According to DD-PBE0 on HSE06 geometries, the Na–Na complex (Na_Mg–Na_Mg) in MgO (charge 0, spin 1, about D2h symmetry) (remark: HSE06, which gave the structure, may spread the hole too far) has a total magnesium spin population of -0.04 electrons, a total sodium spin population of 0.02 electrons and a total oxygen spin population of 2.02 electrons.